| Formula | System | Theory | Remark | Zn 2p3/2 core-level binding energy (CLBE, from the surface's pre-adsorption vacuum level, aligned to one measured peak) [eV] |
|---|---|---|---|---|
| clean (101̄0) surface of wurtzite ZnO | surface Zn atom (bonded to 3 O, and to O of the adsorbate; level with the adsorbate-free surface's top heavy atom) beside the adsorbed product of the step MeOH → OMe* + H* (MeOH dissociates at a bond to H), coverage 0.75 per nm² | r2SCAN ΔSCF on r2SCAN+rVV10 geometries | its calibration, in a metal, may not carry over; the product may have lower forms | 1026.70 |
| zinc-blende ZnS(110) at one H₂S per top Zn, of which 1/3 have split into SH and H | surface Zn atom (bonded to 3 S, and to O of the adsorbate; 2.2 Å below the adsorbate-free surface's top heavy atom) beside reacted O3 (split into HO2 (with H from the slab, on S) and HOS (with SH from the slab, on Zn)), coverage 0.82 per nm² | PBEsol ΔSCF on r2SCAN+rVV10 geometries | its lab check passed, but had no case like this; the surface is metastable, as it has a lower form; its calibration, in a metal, may not carry over; other products may be lower | 1026.82 |
| amorphous InGaZnO₄ with a surface OH density of 6.9 nm⁻² | surface Zn atom (bonded to 4 O; 2.5 Å below the adsorbate-free surface's top heavy atom) beside the adsorbed product of the step O-In(acac)2* + H2O → O-In(OH)(acac)* + Hacac (earlier: In(acac)3 binds at O-H and loses acac as Hacac), coverage 0.86 per nm² | PBEsol ΔSCF on r2SCAN+rVV10 geometries | its lab check passed, but had no case like this; one small patch, and a learned potential made the glass; the surface is metastable, as it has a lower form; its calibration, in a metal, may not carry over; the product may have lower forms | 1025.79 |